## amorphous In-Ga oxide (In:Ga = 1:5), O atom (bonded to 2 In and 1 Ga; 3.18 Å from the defect) at interstitial H (charge -1; as a hydroxyl; nearest metals Ga at 2.4 Å, Ga at 2.7 Å, In at 2.7 Å, Ga at 2.8 Å and In at 3.2 Å)
LAK on r2SCAN geometries results
remark: such values missed their lab check; a learned potential made the glass; it may ionize in a larger cell; metals trap two of the electrons, and in HSE06 such forms are almost never as stable as charge +1
¹⁷O quadrupolar coupling constant C_Q: 4.28 MHz

## amorphous In-Ga-Zn oxide (In:Ga:Zn = 1:1:2), O atom (bonded to 3 In and 1 Zn; 3.52 Å from the defect) at an O vacancy holding two H (charge +2; as one H on metal and a hydroxyl; the missing O was bonded to 1 In, 1 Ga and 2 Zn; nearest metals Zn at 2.0 Å, Zn at 2.0 Å, In at 2.2 Å, Ga at 2.4 Å and Zn at 3.4 Å)
HSE06 on r2SCAN geometries results
remark: such values missed their lab check; a learned potential made the glass
¹⁷O quadrupolar coupling constant C_Q: -1.86 MHz

## amorphous indium gallium zinc oxide with an atomic ratio of In:Ga:Zn = 1:1:4, O atom (bonded to 2 Ga and 1 Zn; to 2 Ga and 2 Zn without the defect; 3.51 Å from the defect) at interstitial H (charge +1; as a hydroxyl; nearest metals Zn at 2.4 Å, Zn at 2.4 Å, Zn at 2.4 Å, Zn at 2.6 Å and In at 2.7 Å)
HSE06 on r2SCAN geometries results
remark: such values missed their lab check; a learned potential made the glass; includes a lasting rearrangement of the glass
¹⁷O quadrupolar coupling constant C_Q: 4.54 MHz

## amorphous indium zinc oxide with an atomic In:Zn ratio of 2:1, O atom (bonded to 2 In and 2 Zn; 2.85 Å from the defect) at an O vacancy holding one H (charge +1; as H on metal; the missing O was bonded to 1 In and 2 Zn; nearest metals Zn at 1.9 Å, In at 1.9 Å, Zn at 2.4 Å, In at 3.4 Å and In at 3.5 Å)
LAK on r2SCAN geometries results
remark: such values missed their lab check; a learned potential made the glass
¹⁷O quadrupolar coupling constant C_Q: 3.67 MHz

## amorphous indium gallium zinc oxide with an atomic ratio of In:Ga:Zn = 2:1:3, O atom (bonded to 1 In, 1 Ga and 2 Zn at 1.94 to 2.14 Å), melt-quench model no. 6, without defects
r2SCAN with semicore states results
remark: such values missed their lab check; a learned potential made the glass; the sign means little, as η is near 1
¹⁷O quadrupolar coupling constant C_Q: 3.99 MHz

## amorphous gallium zinc oxide with an atomic Ga:Zn ratio of 1:2, O atom (bonded to 1 Ga and 2 Zn; to 1 Ga and 3 Zn without the defect; 2.89 Å from the defect) at an O vacancy holding one H (charge +1; as H on metal; the missing O was bonded to 3 Ga; nearest metals Ga at 1.8 Å, Ga at 1.9 Å, Ga at 2.5 Å, Zn at 3.4 Å and Zn at 3.6 Å)
HSE06 on r2SCAN geometries results
remark: such values missed their lab check; a learned potential made the glass; includes a lasting rearrangement of the glass
¹⁷O quadrupolar coupling constant C_Q: 5.97 MHz

## amorphous gallium zinc oxide with an atomic Ga:Zn ratio of 1:1, O atom (bonded to 2 Ga and 1 Zn; 3.57 Å from the defect) at an O vacancy (charge 0; the missing O was bonded to 1 Ga and 2 Zn; nearest metals Zn at 1.4 Å, Ga at 1.7 Å, Zn at 1.9 Å, Ga at 3.1 Å and Ga at 3.4 Å)
HSE06 on r2SCAN geometries results
remark: such values missed their lab check; a learned potential made the glass
¹⁷O quadrupolar coupling constant C_Q: 4.45 MHz

## low-density amorphous InGaZnO4 (5.24 g/cm³), O atom (bonded to 2 In and 1 Ga; 2.93 Å from the defect) at an O vacancy with one H 2.1 Å away (charge -1; as H on metal; the missing O was bonded to 2 Ga and 1 Zn; the metals nearest to the vacant site are Ga at 1.4 Å, Ga at 1.4 Å, Zn at 1.9 Å, Ga at 3.8 Å and In at 3.8 Å)
LAK on r2SCAN geometries results
remark: such values missed their lab check; a learned potential made the glass; metals trap two of the electrons, and in HSE06 such forms are almost never as stable as charge +1
¹⁷O quadrupolar coupling constant C_Q: 4.45 MHz

## amorphous In-Ga oxide (In:Ga = 1:1), O atom (bonded to 1 In and 3 Ga at 1.97 to 2.28 Å), defect-free, quenched sample 6
r2SCAN with semicore states results
remark: such values missed their lab check; a learned potential made the glass
¹⁷O quadrupolar coupling constant C_Q: 3.74 MHz

## amorphous gallium zinc oxide with an atomic Ga:Zn ratio of 1:5, O atom (bonded to 2 Ga and 1 Zn; 3.32 Å from the defect) at an O vacancy with one H 2.5 Å away (charge -1; as H on metal; the missing O was bonded to 1 Ga and 3 Zn; the metals nearest to the vacant site are Ga at 1.6 Å, Zn at 1.6 Å, Zn at 1.7 Å, Zn at 2.5 Å and Ga at 3.2 Å)
LAK on r2SCAN geometries results
remark: such values missed their lab check; a learned potential made the glass; metals trap two of the electrons, and in HSE06 such forms are almost never as stable as charge +1
¹⁷O quadrupolar coupling constant C_Q: 4.52 MHz

## amorphous indium gallium zinc oxide with an atomic ratio of In:Ga:Zn = 4:1:1, O atom (bonded to 3 In and 1 Zn; 2.60 Å from the defect) at an O vacancy with one H 3.6 Å away (charge -1; as H on metal; the missing O was bonded to 2 In, 1 Ga and 1 Zn; the metals nearest to the vacant site are Zn at 1.8 Å, In at 1.8 Å, Zn at 2.5 Å, In at 2.7 Å and In at 3.5 Å)
r2SCAN results
remark: such values missed their lab check; a learned potential made the glass; it may ionize in a larger cell; metals trap two of the electrons, and in HSE06 such forms are almost never as stable as charge +1
¹⁷O quadrupolar coupling constant C_Q: -3.22 MHz
electric-field-gradient (EFG) asymmetry η: 0.62

## amorphous indium gallium zinc oxide with an atomic ratio of In:Ga:Zn = 1:3:2, O atom (bonded to 2 Ga and 2 Zn; to 2 Ga and 1 Zn without the defect; 3.07 Å from the defect) at an O vacancy holding one H (charge +1; as H on metal; the missing O was bonded to 2 Ga and 1 Zn; nearest metals Ga at 1.8 Å, Zn at 2.0 Å, Ga at 2.8 Å, Zn at 3.3 Å and Ga at 3.5 Å)
LAK on r2SCAN geometries results
remark: such values missed their lab check; a learned potential made the glass; includes a lasting rearrangement of the glass
¹⁷O quadrupolar coupling constant C_Q: -2.99 MHz

## amorphous indium zinc oxide with an atomic In:Zn ratio of 1:2, O atom (bonded to 1 In and 4 Zn at 1.96 to 2.46 Å), melt-quench model no. 3, without defects
LAK on r2SCAN geometries results
remark: such values missed their lab check; a learned potential made the glass
¹⁷O quadrupolar coupling constant C_Q: 1.16 MHz

## amorphous In-Zn oxide (In:Zn = 5:1), O atom (bonded to 3 In; to 4 In without the defect; 2.79 Å from the defect) at an O vacancy holding one H (charge +1; as H on metal; the missing O was bonded to 4 In; nearest metals In at 2.0 Å, In at 2.3 Å, In at 2.5 Å, In at 2.9 Å and Zn at 3.4 Å)
r2SCAN results
remark: such values missed their lab check; a learned potential made the glass; the sign means little, as η is near 1
¹⁷O quadrupolar coupling constant C_Q: 4.19 MHz
electric-field-gradient (EFG) asymmetry η: 0.95

## amorphous gallium zinc oxide with an atomic Ga:Zn ratio of 2:1, O atom (bonded to 2 Ga and 1 Zn at 1.83 to 1.94 Å) (the lower in coupling of 2 such), melt-quench model no. 4, without defects
r2SCAN with semicore states results
remark: such values missed their lab check; a learned potential made the glass
¹⁷O quadrupolar coupling constant C_Q: 4.92 MHz

## amorphous indium gallium zinc oxide with an atomic ratio of In:Ga:Zn = 1:4:1, O atom (bonded to 3 Ga and 1 Zn at 1.84 to 2.19 Å), melt-quench model no. 4, without defects
LAK on r2SCAN geometries results
remark: such values missed their lab check; a learned potential made the glass
¹⁷O quadrupolar coupling constant C_Q: 3.32 MHz

## amorphous In-Ga oxide (In:Ga = 2:1), O atom (bonded to 2 In and 2 Ga at 2.04 to 2.19 Å), defect-free, quenched sample 6
LAK on r2SCAN geometries results
remark: such values missed their lab check; a learned potential made the glass
¹⁷O quadrupolar coupling constant C_Q: 1.37 MHz

## amorphous indium gallium oxide with an atomic In:Ga ratio of 1:2, O atom (bonded to 1 In and 2 Ga; 2.38 Å from the defect) at interstitial H (charge -1; as H on metal; nearest metals Ga at 1.5 Å, Ga at 2.8 Å, Ga at 3.0 Å, Ga at 3.3 Å and In at 3.4 Å)
r2SCAN results
remark: such values missed their lab check; a learned potential made the glass; usually not the lowest form at this charge
¹⁷O quadrupolar coupling constant C_Q: 5.37 MHz
electric-field-gradient (EFG) asymmetry η: 0.72

## amorphous In-Ga-Zn oxide (In:Ga:Zn = 3:2:1), O atom (bonded to 2 In and 1 Zn; to 3 In and 1 Zn without the defect; 2.79 Å from the defect) at an O vacancy (charge +2; the missing O was bonded to 2 In and 1 Ga; nearest metals Ga at 2.3 Å, In at 2.5 Å, In at 2.6 Å, Zn at 2.9 Å and In at 3.1 Å)
LAK on r2SCAN geometries results
remark: such values missed their lab check; a learned potential made the glass
¹⁷O quadrupolar coupling constant C_Q: 2.71 MHz

## amorphous indium gallium oxide with an atomic In:Ga ratio of 3:1, O atom (bonded to 3 In and 1 Ga; 2.44 Å from the defect) at interstitial H (charge -1; as H on metal; nearest metals In at 1.9 Å, In at 1.9 Å, In at 2.4 Å, In at 3.1 Å and In at 3.2 Å)
LAK on r2SCAN geometries results
remark: such values missed their lab check; a learned potential made the glass; usually not the lowest form at this charge
¹⁷O quadrupolar coupling constant C_Q: -3.54 MHz

## amorphous In-Zn oxide (In:Zn = 1:3), O atom (bonded to 4 Zn; 2.96 Å from the defect) at an O vacancy with one H 3.4 Å away (charge -1; as H on metal; the missing O was bonded to 4 Zn; the metals nearest to the vacant site are In at 1.8 Å, Zn at 1.9 Å, Zn at 1.9 Å, Zn at 2.7 Å and Zn at 3.1 Å)
LAK on r2SCAN geometries results
remark: such values missed their lab check; a learned potential made the glass; it may ionize in a larger cell; metals trap two of the electrons, and in HSE06 such forms are almost never as stable as charge +1
¹⁷O quadrupolar coupling constant C_Q: 1.72 MHz

## amorphous indium gallium zinc oxide with an atomic ratio of In:Ga:Zn = 2:3:1, O atom (bonded to 3 Ga; 3.62 Å from the defect) at an O vacancy holding one H (charge -1; as H on metal; the missing O was bonded to 2 In and 2 Ga; nearest metals Ga at 1.8 Å, In at 2.4 Å, Ga at 2.5 Å, In at 3.1 Å and In at 3.3 Å)
LAK on r2SCAN geometries results
remark: such values missed their lab check; a learned potential made the glass; it may ionize in a larger cell; metals trap two of the electrons, and in HSE06 such forms are almost never as stable as charge +1
¹⁷O quadrupolar coupling constant C_Q: 5.80 MHz

## amorphous indium gallium zinc oxide with an atomic ratio of In:Ga:Zn = 10:1:1, O atom (bonded to 4 In at 2.13 to 2.46 Å), melt-quench model no. 7, without defects
LAK on r2SCAN geometries results
remark: such values missed their lab check; a learned potential made the glass
¹⁷O quadrupolar coupling constant C_Q: -3.59 MHz

## amorphous indium zinc oxide with an atomic In:Zn ratio of 1:1, O atom (bonded to 1 In and 3 Zn; 1.68 Å from the defect) at interstitial H (charge +1; as a hydroxyl; nearest metals Zn at 2.3 Å, Zn at 2.3 Å, Zn at 2.6 Å, In at 2.6 Å and In at 2.8 Å)
HSE06 on r2SCAN geometries results
remark: such values missed their lab check; a learned potential made the glass
¹⁷O quadrupolar coupling constant C_Q: 1.85 MHz

## amorphous indium gallium zinc oxide with an atomic ratio of In:Ga:Zn = 3:1:1, O atom (bonded to 2 In, 1 Ga and 1 Zn at 1.99 to 2.50 Å), melt-quench model no. 6, without defects
r2SCAN with semicore states results
remark: such values missed their lab check; a learned potential made the glass
¹⁷O quadrupolar coupling constant C_Q: -2.20 MHz

## amorphous gallium zinc oxide with an atomic Ga:Zn ratio of 5:1, O atom (bonded to 3 Ga; 3.08 Å from the defect) at an O vacancy with one H 3.9 Å away (charge -1; as H on metal; the missing O was bonded to 2 Ga and 2 Zn; the metals nearest to the vacant site are Ga at 1.4 Å, Ga at 1.7 Å, Ga at 2.1 Å, Ga at 3.0 Å and Ga at 3.6 Å)
HSE06 on r2SCAN geometries results
remark: such values missed their lab check; a learned potential made the glass; metals trap two of the electrons
¹⁷O quadrupolar coupling constant C_Q: 5.50 MHz

## amorphous indium gallium zinc oxide with an atomic ratio of In:Ga:Zn = 1:3:6, O atom (neighbours Ga at 1.94 Å (which has 4 O), Zn at 2.00 Å (4 O), Zn at 2.05 Å (3 O), Zn at 2.10 Å (3 O); 2.64 Å from the defect) at interstitial H (charge -1; as H on metal; nearest metals Zn at 1.6 Å, Zn at 1.7 Å, Zn at 2.9 Å, Zn at 3.1 Å and Zn at 3.2 Å)
LAK on r2SCAN geometries results
remark: such values missed their lab check; a learned potential made the glass; usually not the lowest form at this charge; includes a lasting rearrangement of the glass; the sign means little, as η is near 1
¹⁷O quadrupolar coupling constant C_Q: -2.24 MHz
electric-field-gradient (EFG) asymmetry η: 0.93

## Ga2O3 with an amorphous structure, O atom (bonded to 3 Ga; 3.15 Å from the defect) at interstitial H (charge +1; as a hydroxyl; nearest metals Ga at 2.4 Å, Ga at 2.5 Å, Ga at 2.7 Å, Ga at 3.0 Å and Ga at 3.5 Å)
LAK on r2SCAN geometries results
remark: such values missed their lab check; a learned potential made the glass; includes a lasting rearrangement of the glass
¹⁷O quadrupolar coupling constant C_Q: 5.65 MHz

## amorphous indium gallium zinc oxide with an atomic ratio of In:Ga:Zn = 4:2:3, O atom (bonded to 2 In and 2 Ga; 3.08 Å from the defect) at an O vacancy with one H 2.7 Å away (charge -1; as H on metal; the missing O was bonded to 1 In, 1 Ga and 1 Zn; the metals nearest to the vacant site are Zn at 1.8 Å, In at 1.8 Å, In at 2.8 Å, In at 2.9 Å and Ga at 3.1 Å)
HSE06 on r2SCAN geometries results
remark: such values missed their lab check; a learned potential made the glass; metals trap two of the electrons, and in HSE06 such forms are almost never as stable as charge +1; the sign means little, as η is near 1
¹⁷O quadrupolar coupling constant C_Q: 2.00 MHz

## amorphous indium gallium zinc oxide with an atomic ratio of In:Ga:Zn = 2:1:2, O atom (bonded to 1 In and 2 Zn; 3.14 Å from the defect) at interstitial H (charge -1; as H on metal; nearest metals Zn at 1.6 Å, In at 2.1 Å, In at 2.6 Å, In at 3.0 Å and In at 3.4 Å)
r2SCAN results
remark: such values missed their lab check; a learned potential made the glass; usually not the lowest form at this charge
¹⁷O quadrupolar coupling constant C_Q: 5.10 MHz
electric-field-gradient (EFG) asymmetry η: 0.47

## amorphous indium gallium zinc oxide with an atomic ratio of In:Ga:Zn = 1:2:1, O atom (bonded to 1 In and 3 Ga; 3.21 Å from the defect) at interstitial H (charge -1; as a hydroxyl; nearest metals Ga at 2.5 Å, Ga at 2.5 Å, Ga at 2.8 Å, In at 2.8 Å and In at 3.0 Å)
r2SCAN results
remark: such values missed their lab check; a learned potential made the glass; it may ionize in a larger cell; metals trap two of the electrons, and in HSE06 such forms are almost never as stable as charge +1; includes a lasting rearrangement of the glass
¹⁷O quadrupolar coupling constant C_Q: 3.02 MHz
electric-field-gradient (EFG) asymmetry η: 0.68

## amorphous indium zinc oxide with an atomic In:Zn ratio of 1:5, O atom (bonded to 4 Zn; 3.22 Å from the defect) at interstitial H (charge +1; as a hydroxyl; nearest metals In at 2.5 Å, Zn at 2.5 Å, Zn at 2.6 Å, Zn at 2.8 Å and Zn at 2.8 Å)
r2SCAN results
remark: such values missed their lab check; a learned potential made the glass; includes a lasting rearrangement of the glass
¹⁷O quadrupolar coupling constant C_Q: -1.00 MHz
electric-field-gradient (EFG) asymmetry η: 0.77